Computed values

cesium antimony bromide (P-3m1); r²SCAN+rVV10; Cs 5p orbital occupancy per atom 6.0; barycentre of the filled part of the Cs 5p band referenced to the valence band edge E_v -7.81 eV; Sb 5s orbital occupancy per atom 1.9; barycentre of the filled part of the Sb 5s band referenced to the valence band edge E_v -7.98 eV; Sb 5p orbital occupancy per atom 2.2; Br 4p orbital occupancy per atom 5.5
CoPt3O6 (Cmmm); r²SCAN+U; separation of the two highest valence bands in the VBM spin channel 0.99 eV
Tl3FeCl5 (I422); r²SCAN+U+rVV10; total magnetic moment per atom 0.0 Bohr magnetons per atom
La4MgIn3 (I4/mmm); r²SCAN; average interband dielectric loss factor ε″ over the 800–2500 nm band 35
BaZn2Ga2 (P4/nmm); r²SCAN; width of the photon-energy range with hyperbolic dispersion 0.00 eV; average interband dielectric loss factor ε″ over the 800–2500 nm band 23
La3Cu3In (Cmcm); r²SCAN; N_5d(E_F) of La in states/(eV·La atom) 1.26; N_4f(E_F) of La in states/(eV·La atom) 0.13; N_3d(E_F) of Cu in states/(eV·Cu atom) 0.10; N_5s(E_F) of In in states/(eV·In atom) 0.039; N_5p(E_F) of In in states/(eV·In atom) 0.67
Mg4RhSn2 (Cmmm); r²SCAN; mean net atomic charge of Mg from Bader analysis 1.48 e; mean net atomic charge of Rh from Bader analysis -2.21 e; mean net atomic charge of Sn from Bader analysis -1.86 e
C18H10FeN4 (P-1); r²SCAN+rVV10; mean net atomic charge of Fe from Bader analysis 0.85 e; mean net atomic charge of C from Bader analysis 0.16 e; mean net atomic charge of N from Bader analysis -1.23 e; mean net atomic charge of H from Bader analysis 0.11 e
HgMnBr3 (C2/m); r²SCAN+U+rVV10; maximum integrated spin magnetization within an atomic sphere 4.51 μ_B
Y2Co2Ge2C (C2/m); r²SCAN; bulk modulus K 117 GPa
Y2IrSi3 (Fmmm); r²SCAN; ε″ (interband, 0.5 eV) 34; ε″ (interband, 0.75 eV) 25; ε″ (interband, 1 eV) 19; ε″ (interband, 1.25 eV) 15; ε″ (interband, 1.5 eV) 16; ε″ (interband, 2 eV) 16
C13H10Br2N2 (C2/c); r²SCAN+rVV10 shifted to the HSE06 gap; direct optical absorption onset E_onset at 1 μm⁻¹ 4.55 eV; calculated blueshift of the absorption onset from the bandgap 0.07 eV; direct optical absorption onset E_onset at 10 μm⁻¹ 4.63 eV; optical absorption coefficient for vertical transitions at a wavelength of 589 nm 0.00 per μm; ideal solar cell efficiency for a 0.5 μm thick absorber with direct absorption only 0.0 %
LaRuSbO (P4/nmm); r²SCAN; ratio of absorption cross-section to particle volume for a small sphere suspended in water at wavelengths of 400 to 700 nm 17 μm²/μm³; ratio of absorption cross-section to particle volume for a small sphere suspended in water at wavelengths of 700 to 1350 nm 2.9 μm²/μm³
Y2Cu3Zn2 (C2/m); r²SCAN; CIE 1976 lightness 80; CIE a* -1; color parameter b* 7; C*_ab 7
barium molybdate (C2/m); r²SCAN; mass density 4.39 g/cc [experiment: BaMoO4 (I41/a): density 4.975 g/cm³ (298 K)]
CaIr2GaP (P4/nmm); r²SCAN; mean Ca Bader volume 12.3 Å^3; mean Ir Bader volume 21.5 Å^3; mean Ga Bader volume 13.7 Å^3; mean P Bader volume 14.6 Å^3
BaAu3Sb (Cmcm); r²SCAN+rVV10; density of states at the Fermi level 0.29 per eV per atom
La3In2Ga2 (C2/m); r²SCAN; nearest-neighbour spacing d(Ga–Ga) 2.54 angstrom; nearest-neighbour bond length d(In–Ga) 2.75 angstrom; nearest-neighbour bond length d(La–Ga) 3.16 angstrom
Cs2SrCeO4 (P2/m); HSE06; calculated energy gap 3.9 eV
Au2TiAl (Fm-3m); r²SCAN; shear modulus μ 25.7 GPa; Young's modulus 73.1 GPa; Poisson's ratio ν 0.42; mass density 11.8 g/cc; bulk modulus 156 GPa; A^U 13
Y3PdTe2 (C2/m); r²SCAN+rVV10; bulk modulus K 62 GPa
TlAg2VCl6 (P1); r²SCAN+U+rVV10; nearest-neighbour bond length d(V–Cl) 2.37 angstrom; nearest-neighbour bond length d(Ag–Cl) 2.64 angstrom; nearest-neighbour bond length d(Tl–Cl) 3.02 angstrom
YbRhSn (P-62m); r²SCAN; Sn 5s orbital occupancy per atom 1.2; DOS-weighted average of E − E_F over occupied Sn 5s states -7.79 eV; Sn 5p orbital occupancy per atom 2.5; DOS-weighted average of E − E_F over occupied Sn 5p states -2.97 eV
SrMg2ZnGa (I4mm); r²SCAN; Zn 3d orbital occupancy per atom 10; DOS-weighted average of E − E_F over occupied Zn 3d states -7.28 eV; Ga 4s orbital occupancy per atom 1.7; DOS-weighted average of E − E_F over occupied Ga 4s states -5.98 eV; Ga 4p orbital occupancy per atom 3.6; DOS-weighted average of E − E_F over occupied Ga 4p states -1.58 eV